Computed values

r2SCAN predicts that the recoil ejection of Si(OH) from the surface of amorphous Si2N2O with 1.7 NH2, 3.4 OH and 3.4 NH per nm² (kick along the outward normal to the group Si(OH) as a whole, which has 1 Si-O and 2 Si-N bonds to the surface and whose Si lies 2.26 Å below the highest atom, 1.18 nm² cell at 0 K) (remark: a learned potential made the glass) has a mean Bader charge on the bonded N neighbors before the kick of -1.99 e and a mean Bader charge on the bonded O neighbors before the kick of -1.63 e.